First-principles data

* VMoGe3As (No. 8): DFT (r2SCAN) mean distance from the As site to its 10 nearest neighbours 2.718 Å